Computed values

strontium copper niobium oxide Sr3CuNb2O9 [C2/m] / DFT-r2SCAN / cell volume per atom: 12.9 A^3/atom
Ti4Cd3 intermetallic [I4/mmm] / DFT-PBEsol / cell volume per atom: 17.8 A^3/atom
As3Se2 [R-3m] / optB86b-vdW / cell volume per atom: 21.3 A^3/atom
lanthanum magnesium silicide LaMgSi2 [I4_1/amd] / r2SCAN+rVV10 / cell volume per atom: 21.5 A^3/atom